* V_Si–H complex near the interface of Si₄O₅N₂ on Si(001), 3.4 Å into the Si from interface 1: DFT-HSE06 (remark: one site in one model) M_tot (spin) for charge state -1 0.00 Bohr magnetons, minimum bond length at the H atom (H–Si bond), charge state -1 1.491 Å, partial charge of the hydrogen atom from intrinsic atomic orbitals, charge state -1 -0.09 e
* amorphous In-Ga-Zn-O (In:Ga:Zn = 2:1:3), O atom (bonded to 1 Ga and 3 Zn; 3.04 Å from the defect) at an O vacancy (charge 0; the missing O was bonded to 1 In and 2 Zn; nearest metals Zn at 1.2 Å, In at 1.8 Å, Zn at 2.5 Å, Zn at 3.3 Å and Zn at 3.3 Å): DFT-r2SCAN (remark: such values missed their lab check; a learned potential made the glass) ¹⁷O quadrupole coupling constant (C_Q) -2.71 MHz, electric field gradient asymmetry parameter 0.52
* cubic trinickel aluminide (space group Pm3̄m, cubic), P bound to the Al vacancy: r2SCAN+rVV10 on rescaled r2SCAN geometries (remark: not checked against measurements; run without spin, though r2SCAN would give the crystal moments) log10 of the vacancy-to-host-atom ratio at which half of the phosphorus is trapped at 100 °C -55.9, log10 of the vacancy-to-host-atom ratio at which half of the phosphorus is trapped at 400 °C -31.9, log10 of the vacancy-to-host-atom ratio at which half of the phosphorus is trapped at 800 °C -20.8
* hydroxylated (11̄02) surface of α-Al₂O₃ at OH coverages of 4.1 nm⁻² (terminal) and 4.1 nm⁻² (bridging), band of the O-H stretch of weakly hydrogen-bonded OH bonded to Al (one mode per cell) at the reacting site after the step O-H* + HfCl4 → O-HfCl3* + HCl, 1.2 nm² cell: r2SCAN+rVV10 (remark: not checked against measurements; the product may have lower forms) IR intensity per cell with the field normal to the surface 12 km/mol
* cobalt disilicide, close-packed A-step edge (square microfacet) on the (111) face, fluorite structure, unreconstructed, one layer high: RPBE on rescaled PBEsol geometries (remark: the same calculation in r2SCAN+rVV10 missed its lab check) step line energy normalized to that of the B step (close-packed, triangular microfacet) 1.57, line energy of an isolated step (extrapolated from terraces 5.4 to 15.2 Å wide) 210.4 meV/Å
* amorphous In-Zn oxide (In:Zn = 1:2), O atom (bonded to 1 In and 3 Zn; 2.91 Å from the defect) at interstitial H (charge -1; as H on metal; nearest metals Zn at 1.8 Å, In at 1.9 Å, In at 2.3 Å, Zn at 2.8 Å and Zn at 3.2 Å): LAK on r2SCAN geometries (remark: such values missed their lab check; a learned potential made the glass; usually not the lowest form at this charge; includes a lasting rearrangement of the glass) ¹⁷O quadrupole coupling constant (C_Q) -1.38 MHz
* gas-phase conversion of the N,N'-dimethylacetamidinate complex Rh(Me-amd)(CO) to RhH(Me-amd)Br(CO) by oxidative addition of HBr, Me-amd: N,N'-dimethylacetamidinate: ωB97X-D3(BJ) r(Br···H) in the product (cleaved bond) 3.02 Å, Mayer bond order between the formerly bonded Br and H atoms in the product 0.00, r(Rh–Br) for the bond formed in the product 2.43 Å, product Mayer bond order for the newly created Rh–Br bond 0.85, r(Rh–H) for the bond formed in the product 1.49 Å, product Mayer bond order for the newly created Rh–H bond 0.94
* InGaZnO₄ quenched into the amorphous state at 3 K ps⁻¹, O atom (neighbours Ga at 1.90 Å (which has 4 O), Zn at 1.96 Å (4 O), Ga at 1.97 Å (4 O), Zn at 2.12 Å (5 O); 3.67 Å from the defect) at interstitial H (charge -1; as H on metal; nearest metals Zn at 1.6 Å, Ga at 1.7 Å, Zn at 3.0 Å, Ga at 3.2 Å and In at 3.3 Å): HSE06 ΔSCF on r2SCAN geometries (remark: not checked against measurements; a learned potential made the glass; usually not the lowest form at this charge; without the cell's charged background, about 0.2 eV higher per unit of positive charge) core-electron binding energy shift ΔCEBE of O 1s from the O mean in the defect-free film 0.18 eV
* free-standing slab model of the (100) surface of polar orthorhombic Pmn2_1 HfO₂ containing 8 cation layers, indexed on a 3.4 × 5.1 × 3.8 Å cell, with 3 H2O taken up on each face per 39 Å² cell: r2SCAN+rVV10 (remark: not checked against measurements) interlayer relaxation between cation layers 1 and 2 relative to the bulk (numbered from the surface, averaged over both faces) -3.9 %, interlayer relaxation between cation layers 2 and 3 relative to the bulk (numbered from the surface, averaged over both faces) 1.6 %, interlayer relaxation between cation layers 3 and 4 relative to the bulk (numbered from the surface, averaged over both faces) -0.9 %, interlayer relaxation between cation layers 4 and 5 relative to the bulk (numbered from the surface, averaged over both faces) 1.0 %
* zinc-blende ZnS (space group F-43m), vacancy of Zn, net spin 0 μB at charge 0 and 1 μB at charge -1: DFT-HSE06 (remark: one charge is never the lowest (negative U)) transition level ε(0/−1) measured from the VBM 1.01 eV, transition level ε(0/−1) measured down from the CBM 2.37 eV
* the aqueous reaction NH2OH + SiH2(OH)(GeH3) → SiH2(OH)(ONH2) + GeH4, undissociated molecules at 1 mol/L in pure water, no explicit solvent: ωB97M-V/C-PCM//B3LYP-D4 (remark: checked against only a few measurements) ΔG_rxn at 25 °C -92.3 kJ/mol
* an O vacancy with added N near the interface of SiO2 on Si(001) (model 3), 1.8 Å into the amorphous SiO2 from interface 1: DFT-HSE06 (remark: one site in one model; its depth differs with its charge) M_tot (spin) for charge state -1 0.00 Bohr magnetons, minimum bond length at the N atom (N–Si bond), charge state -1 1.721 Å, partial charge of the nitrogen atom from intrinsic atomic orbitals, charge state -1 -1.08 e
* interstitial C near the interface of amorphous Al2O3 on amorphous InGaZn4O7, 5.7 Å into the amorphous InGaZn4O7 from interface 2, bonded to 3 O at charge +4, bonded to 1 In + 2 O at charge +2: HISS (remark: one site in one model; the glass itself may hold the carrier; includes a wider rearrangement of the stack; not converged with the cell's size; an unsure charge correction; its depth differs with its charge; the same calculation in HSE06 missed its lab check) Et − Ev (+4/+2), a-InGaZn₄O₇ 3.07 eV
* Zr on Mo's site beside an adatom of H in free-standing monolayer 2H-MoSe2: DFT-HSE06 (remark: the same atoms are lower as another defect; such values missed their lab check) transition level ε(0/−1) measured from the VBM 0.70 eV, transition level ε(0/−1) measured down from the CBM 1.27 eV, ε(0/-1) − E_vac -5.02 eV
* amorphous In-Zn oxide (In:Zn = 1:1), O atom (bonded to 2 In and 2 Zn; 3.90 Å from the defect) at interstitial H (charge +1; as a hydroxyl; nearest metals Zn at 2.5 Å, Zn at 2.5 Å, In at 2.6 Å, Zn at 2.9 Å and Zn at 2.9 Å): LAK on r2SCAN geometries (remark: such values missed their lab check; a learned potential made the glass) ¹⁷O quadrupole coupling constant (C_Q) -1.45 MHz
* amorphous In-Ga oxide (In:Ga = 1:5), Ga atom (bonded to 5 O; 2.74 Å from the defect) at interstitial H (charge +1; as a hydroxyl; nearest metals Ga at 2.5 Å, In at 2.6 Å, Ga at 2.6 Å, Ga at 2.7 Å and In at 2.8 Å): HSE06 on r2SCAN geometries (remark: such values missed their lab check; a learned potential made the glass) ⁷¹Ga quadrupole coupling constant (C_Q) 9.6 MHz
* hexagonal aluminium nitride (space group P6₃mc, hexagonal), scandium on the aluminum sublattice at a threading screw dislocation with b = [0001], Burgers vector [0001], line along [0001], lowest core structure found, one defect per 10.0 Å of line: DFT-r2SCAN (remark: not checked against measurements) (0/-1) transition level above the bulk valence band maximum for the defect at the dislocation core 3.00 eV
* Al(CH3CH(CH2)CH3)3 adsorbed on Al-terminated RuAl(100) precovered with 1.9 tmm per nm², 1.61 nm² cell, tmm: trimethylenemethane: rev-vdW-DF2 (remark: this method missed its lab check on clean surfaces) surface binding energy of the adsorbate, Eb (negative if bound) -0.93 eV
* free-standing 2H-WS₂ monolayer with F replacing one S atom and a neighbouring S atom missing from the same plane: DFT-HSE06 (remark: not checked against measurements) E_f(q=0), references F₂ gas and α-S 2.98 eV
* an interstitial O2 molecule in amorphous In-Ga-Zn oxide (In:Ga:Zn = 2:1:2), mean over sites beside voids, Fermi level at the conduction band minimum, against O2 gas: HSE06 (relaxed in HSE06) (remark: a learned potential made the glass; not checked against measurements, and a related check on crystals missed; without dispersion) defect formation energy, q = -2 0.16 eV
* splitting of surface-bound Al(CH₃)₂Cl into surface-bound Al(CH₃)₂ and Cl on the Al/Ir-terminated (110) face of IrAl already carrying 7.8 CH₃ adsorbates per square nanometer, 1.02 nm² cell: rev-vdW-DF2 (remark: the surface itself rearranges; the layer rearranges into a higher form than its reference, and a lower one may exist) r(Al···Cl) of the scissile bond in the transition structure 2.74 Å, ν_imag of the transition state (magnitude, slab frozen) 76 cm^-1, Bader charge on the adsorbate in the transition state (net) -0.06 e, zero-point energy contribution to the forward activation barrier 0.02 eV
* an extra Ni atom in amorphous Zn2SiO4, charge 0, mean over cells' lowest sites: HSE06 on r2SCAN geometries (remark: not checked against measurements; a learned potential made the glass; charge or spin leaves the guest in some cells; an electronic state is unsure) E_sol (ref. free Ni atom) -2.09 eV
* isolated B atom on bare Ge(100) with tilted surface dimers in p(2×2) order: r2SCAN+rVV10 (remark: a lower site may have been missed; the adatom is metastable, as it's lower once it enters or rearranges the surface) d_min(adatom–Ge) at the lowest-energy adsorption site 1.99 Å, adatom z coordinate at its ground-state site, with the clean surface's topmost atom at z = 0 0.13 Å, Bader charge q in the most favorable site -0.35 e, abs(ms) of the adatom from Hirshfeld partitioning, lowest-energy adsorption site 0.04 Bohr magnetons
* pristine β-Si₃N₄(0001), F atom (bonded to Si of the surface; F-surface Si 1.57 Å) of reacted MoF6 (split into F3Mo (on N) and 3 × F (on Si)), coverage 0.67 per nm²: r2SCAN ΔSCF on r2SCAN+rVV10 geometries (remark: not checked against measurements; the surface is metastable, as it has a lower form; other products may be lower) ΔBE(F 1s) vs. F bonded to Mo in MoF₆(g) -1.49 eV, initial-state term of ΔEB(F 1s) relative to F attached to Mo in MoF₆ gas -1.35 eV, screening contribution to the F 1s binding energy shift with respect to F bound to Mo in gaseous MoF₆ -0.14 eV
* Au(C₃H₄N₂)(H₂O)+ + C₃H₄N₂ = Au(C₃H₄N₂)₂+ + H₂O (aqueous), ligand, in any protonation state: pyrazole: PBE0-D3(BJ)/SMD//B3LYP-D4 with no outer waters (remark: the same calculation in ωB97M-V/SMD missed its lab check; the method's mean absolute error on like measurements is 10.0 log units) log K for binding at 25 °C 10.0
* CH₃OH* dissociation to CH₂OH* + H* on F/Ir(211) with 12.8 F atoms/nm², 1.09 nm² cell: harmonic transition-state theory on optB88-vdW//rev-vdW-DF2 (remark: the same calculation in rev-vdW-DF2 missed its lab check on clean surfaces' barriers; any barrier to entering the layer is left out) log10(sr) at 300 °C, with sr the reactive sticking coefficient without blocking by the layer 0.0
* In-As bond breaking by H2O in the water-solvated In(OH)₂(H₂O)-AsH₂ cluster model of InAs, 1 further explicit water, in pure water, hydrolysis: LC-ωPBE-D3(BJ)/SMD//B3LYP-D4 (remark: this method missed its lab check; the metal has fewer neighbors than in many solids, so may react far more easily than its film; the metal may hold too few waters; ωB97M-V's barriers on metals are below measured ones) overall free-energy barrier ΔG‡ (25 °C, largest climb from the reactants or any earlier minimum) 87.2 kJ/mol, log10(k_Eyring/s⁻¹) per bond at 25 °C in pure water -2.5
* (0001) face of 4H-SiC with one OH bound to each top Si atom, reaction O-H* + SiH3(NiPr2) → O-SiH3* + HNiPr2 (first ligand exchange), 0.98 nm² cell: RPBE//r2SCAN+rVV10 (remark: r2SCAN+rVV10 missed its lab check on barriers; a higher saddle may lie on the way; a lower path may exist; includes a rearrangement after desorption; on the hexagonally stacked one of this polytype's two terraces) ΔE‡_overall, largest rise from any state to a subsequent one, desorption step included 1.57 eV
* glassy ZrF₄, reaction Zr* + 4 F* + 3 HI(g) → Zr vacancy + ZrFI3(g) + 3 HF(g) at a top Zr atom (originally bonded to 6 F), 1.39 nm² cell: rev-vdW-DF2//r2SCAN+rVV10 (remark: r2SCAN+rVV10 missed its lab check on which materials etch; one site of one small amorphous model) overall reaction energy, normalised to the number of atoms removed 3.43 eV
* gas-phase DEA channel Co(CO)₂(NO)(PH₃) + e⁻ → Co(CO)₂(NO)⁻ + PH₃: CCSD(T)//ωB97X-D3(BJ) (remark: not checked against measurements; some of this molecule's thresholds have a large triples correction) thermochemical threshold Eth(0 K) -0.29 eV
* interstitial O near the Al₂SiO₅/GaN(0001) interface, 1.3 Å into the GaN from interface 2, the N face, (000-1), of GaN against Al2SiO5, bonded to 4 Ga at charge +2, bonded to 3 Ga at charge -2: DFT-HSE06 (remark: one site in one model; shallow levels aren't counted; includes a wider rearrangement of the stack; the defect moves or rebonds away from this site; its depth differs with its charge) equilibrium trap charge state with the Fermi level at Ev of GaN 2 e, lowest-energy charge state with the Fermi level at the GaN CBM -2 e
* gas-phase reaction CuCp(PMe3) → CuCp + PMe3: a collision-limit estimate on CCSD(T)//PBE0-D3(BJ) (remark: not checked against measurements) upper bound on log10(k∞/s⁻¹) at 200 °C -8.1, upper bound on log10(k∞/s⁻¹) at 300 °C -3.6, upper bound on log10(k∞/s⁻¹) at 400 °C -0.4